First-principles data

| Compound | Symmetry | Case | Functional | Remark | Result | experiment |
|---|---|---|---|---|---|---|
| Ba2PdRh3Sb4 | P-4m2, tetragonal | neutral Sb antisite on the Rh site (Sb_Rh) (5-fold site), supercell of 30 atoms | r2SCAN+SOC | - | electronic DOS in a window of about ±0.4 eV centered on the Fermi energy 0.545 states/eV per atom | - |
| InAl2P2As | - | (100) film, about 8 Å thick (on the ordered crystal's own axes) | sX-LDA | - | valence band maximum below the vacuum level 5.83 eV | - |
| barium titanate (BaTiO3) | P21/m, monoclinic | (0 0 1) slab, film 12.6 angstroms in thickness | vdW-DF | - | calculated minimum direct energy gap 3.851 eV | bulk BaTiO3 (tetragonal, P4mm): smallest direct gap = 3.05 eV (single crystal, 298 K, from k^2 extrapolation, optical absorption edge) |
| 6H-barium ruthenate | P63/mmc, hexagonal | substitutional P impurity at the O site (P_O) (site 2 of 2), 1 out of 18 | HSE06 | doubtful: it includes the strain energy of another functional's geometry | substitution energy 4.08 eV | - |
| As2SeTe2 | - | neutral Te antisite on the Se site (Te_Se) in a sheet, supercell of 60 atoms | HISS | - | EA 3.96 eV | - |
| Ba2O5RbTa | Immm, orthorhombic | - | PBEsol | - | cell volume per atom 17.5 Å^3/atom | - |
| Ag2Au3In | Pmmn, orthorhombic | (1 0 0) slab, film 7.2 angstroms in thickness | r2SCAN | - | surface energy σ 0.75 J m⁻² | - |
| RuPt8 | I4/mmm | (110) surface, 5.9 Å film | HSE06 | - | electronic DOS in a window of about ±0.2 eV centered on the Fermi energy 0.975 states/eV per atom | - |